atomic N on the Si-terminated C49-TiSi2(021) surface, axes a < c < b, the most weakly bound atom of an adsorbed layer of 4.9 N atoms/nm² (4 per cell), with the others left on the surface, most stable site / rev-vdW-DF2 (remark: the real surface would probably be partly covered by its own adatoms) / wavenumber ν̃ of the lowest of three localised nitrogen vibrations in a static lattice 258 cm^-1 / frequency ν of the second stiffest of the three localized N modes with the host held fixed 315 cm^-1 / ν$_{max}$(N) (highest of 3 modes, fixed host) 841 cm^-1
interstitial N beneath the Al-terminated (110) surface of γ-TiAl, indices of the four-atom cell, the most weakly bound atom of an adsorbed layer of 4.4 N atoms/nm² (3 per cell), with the others left on the surface, most stable site 2.15 to 5 Å deep / rev-vdW-DF2 / wavenumber ν̃ of the lowest of three localised nitrogen vibrations in a static lattice 419 cm^-1 / frequency ν of the second stiffest of the three localized N modes with the host held fixed 524 cm^-1 / ν$_{max}$(N) (highest of 3 modes, fixed host) 601 cm^-1
TS for N penetration into the Si/Ti-terminated TiSi(210) surface, axes b < c < a, 1.0 N atoms/nm², between its most stable site up to 2.15 Å deep and that 2.15 to 4.3 Å deep / rev-vdW-DF2 / N vibrational frequency (lower of two transverse modes, frozen lattice) 534 cm^-1 / N vibrational frequency (higher of two transverse modes, frozen lattice) 657 cm^-1
the transition state for diffusion of N into the Si-terminated IrSi(011) surface, axes b < a < c, the most weakly bound atom of an adsorbed layer of 5.1 N atoms/nm² (4 per cell), with the others left on the surface, between its most stable site up to 2.15 Å deep and that 2.15 to 4.3 Å deep / rev-vdW-DF2 (remark: the layer reconstructs the surface, and other reconstructions may be lower; a whole plane shifted sideways, so it may depend on the slab's size) / N vibrational frequency (lower of two transverse modes, frozen lattice) 475 cm^-1 / N vibrational frequency (higher of two transverse modes, frozen lattice) 601 cm^-1
the transition state for diffusion of N into the Mo(100) surface, the most weakly bound atom of an adsorbed layer of 5.0 N atoms/nm² (4 per cell), with the others left on the surface, between its most stable site on the surface and that up to 2.15 Å deep / rev-vdW-DF2 / N vibrational frequency (lower of two transverse modes, frozen lattice) 444 cm^-1 / N vibrational frequency (higher of two transverse modes, frozen lattice) 745 cm^-1
interstitial N atom just below the stepped (10-15) surface of ruthenium, areal nitrogen concentration 1.0 nm⁻², lowest-energy configuration with the atom in the first 2.15 Å below the surface / rev-vdW-DF2 / wavenumber ν̃ of the lowest of three localised nitrogen vibrations in a static lattice 299 cm^-1 / frequency ν of the second stiffest of the three localized N modes with the host held fixed 536 cm^-1 / ν$_{max}$(N) (highest of 3 modes, fixed host) 766 cm^-1